Computed values

Within r2SCAN meta-GGA, a random solid solution of Mg2Ge0.114Si0.886 in Fm-3m is found to have a mean nearest-neighbor Mg–Ge bond distance of 2.75 Å and a mean nearest-neighbor Mg–Si bond distance of 2.75 Å. A random alloy of FeInO3 in R-3c was studied in r2SCAN+U, where its mean nearest-neighbor Fe–O bond distance equals 2.07 Å and its mean nearest-neighbor In–O bond distance equals 2.17 Å. Within r2SCAN meta-GGA, a random solid solution of Dy1.5Lu0.5O3 in Ia-3 is found to have a mean nearest-neighbor Lu–O bond distance of 2.24 Å and a mean nearest-neighbor Dy–O bond distance of 2.28 Å. A random solid solution of Zn0.267Mn0.733Ni in Pm-3m was studied in r2SCAN meta-GGA, where its mean nearest-neighbor Mn–Ni bond distance equals 2.51 Å and its mean nearest-neighbor Zn–Ni bond distance equals 2.51 Å. A random solid solution of As2S0.312Se2.688 in P2_1/c was studied in r2SCAN+rVV10, where its mean nearest-neighbor As–S bond distance equals 2.29 Å and its mean nearest-neighbor As–Se bond distance equals 2.42 Å. Within r2SCAN meta-GGA, a random solid solution of Ti0.75Nb2.25Se4 in P6_3/m is found to have an average NN distance d(Nb–Nb) of 2.88 Å, a mean nearest-neighbor Nb–Ti bond distance of 3.05 Å, a mean nearest-neighbor Nb–Se bond distance of 2.67 Å, an average NN distance d(Ti–Ti) of 3.16 Å and a mean nearest-neighbor Ti–Se bond distance of 2.62 Å. A random solid solution of Ta2V0.75Mg0.25O6 in P4_2/mnm was studied in r2SCAN+U, where its mean nearest-neighbor V–O bond distance equals 2.12 Å and its mean nearest-neighbor Mg–O bond distance equals 2.10 Å. Within r2SCAN meta-GGA, a random solid solution of V3Ge0.75As0.25 in Pm-3n is found to have a mean nearest-neighbor V–Ge bond distance of 2.65 Å and a mean nearest-neighbor V–As bond distance of 2.64 Å. A random solid solution of CaRh0.25Sn0.75O3 in Pnma was studied in r2SCAN meta-GGA, where its mean nearest-neighbor Sn–O bond distance equals 2.06 Å and its mean nearest-neighbor Rh–O bond distance equals 2.02 Å. A random solid solution of Mo0.062Al0.938N in P6_3mc was studied in r2SCAN meta-GGA, where its mean nearest-neighbor Al–N bond distance equals 1.89 Å and its mean nearest-neighbor Mo–N bond distance equals 2.09 Å. A random solid solution of V0.375Ga0.625N in P6_3mc was studied in r2SCAN meta-GGA, where its mean nearest-neighbor Ga–N bond distance equals 1.95 Å and its mean nearest-neighbor V–N bond distance equals 1.98 Å. A random alloy of Mn0.75In0.25Pd3 in I4/mmm was studied in r2SCAN meta-GGA, where its mean nearest-neighbor Mn–Pd bond distance equals 2.77 Å and its mean nearest-neighbor In–Pd bond distance equals 2.80 Å. A random solid solution of CaAu1.5Cu0.5Si2 in I4/mmm was studied in r2SCAN meta-GGA, where its mean nearest-neighbor Cu–Si bond distance equals 2.46 Å and its mean nearest-neighbor Au–Si bond distance equals 2.54 Å. A random alloy of Cu2Cd0.25Fe0.75GeSe4 in I-42m was studied in r2SCAN meta-GGA, where its mean nearest-neighbor Cd–Se bond distance equals 2.64 Å and its mean nearest-neighbor Fe–Se bond distance equals 2.45 Å. Within r2SCAN meta-GGA, a random solid solution of Hf0.75Ti0.25CuSn in P6_3mc is found to have a mean nearest-neighbor Hf–Sn bond distance of 3.02 Å. A random solid solution of Mo0.25V0.75P4 in C2/c was studied in r2SCAN meta-GGA, where its mean nearest-neighbor V–P bond distance equals 2.44 Å and its mean nearest-neighbor Mo–P bond distance equals 2.44 Å.